| crystal | symmetry | case | method | remark | result | experimental value |
|---|---|---|---|---|---|---|
| IrCoSi2 | P21 | neutral Si vacancy (next to 3 Co, 4 Ir and 6 Si), 32-atom cell, from the pure elements | MACE-MPA-0 (machine-learned potential) | - | E_form 1.2 eV | - |
| corundum-type In2O3 | - | - | LDA | - | ΔE_f -1.9 eV per atom | formation enthalpy = -1.9193 eV/atom (α, 298 K) |
| ordered Si0.5Ge0.25Sn0.25 | P-4m2, tetragonal | neutral Sn-site vacancy (V(Sn)), supercell of 32 atoms | PBE | - | average outward breathing displacement of the defect's nearest neighbours -0.440 Å; largest host-atom relaxation distance 0.626 Å | - |
| L10 NiFe | P4/mmm | (110) surface, 3.5 Å film | MEAM (force field) | - | γ_surf 2.1 J/m2 | - |
| C3NbTa3 | R3m, rhombohedral | P substitutional on C (P(C)) (site 2 of 3), 1-in-12 replacement | PBEsol | - | cell length a 3.142 Å; cell parameter along the c axis 30.68 Å; avg. dopant–NN distance (6 neighbors) 2.357 Å; volume change per atom 2.783 % | - |
| Co4Fe | I4/mmm, tetragonal | neutral Co-site vacancy (V(Co)) (next to 8 Co and 4 Fe), 25-atom simulation cell, Co-rich chemical potentials | PBE | - | E_form 1.8 eV | - |
| (110)-oriented B2 AlCo surface | - | 12.0 Å thick layer | PBE | doubtful: it includes the strain energy of another functional's geometry | γ_surf 2.1 J/m2 | - |
| (11-20)-oriented ordered CdS0.5Se0.5 surface | R3m, rhombohedral | 8.6 Å thick layer | HSE06@PBE | - | theoretical direct band gap 2.259 eV | - |